Calculated properties

Formula & Symmetry & Case & Theory & Result \\
\hline
sulphur trioxide & P-421c & at 2 GPa & HSE06+D3(BJ) & theoretical Eg^dir 7.649 eV \\
RuMg2H6 & Fm-3m & at 6 GPa & PBEsol+DMFT & maximum PM-phase persistent d-shell moment 0.024 μ_B; max. d-shell μ_inst 1.192 μ_B \\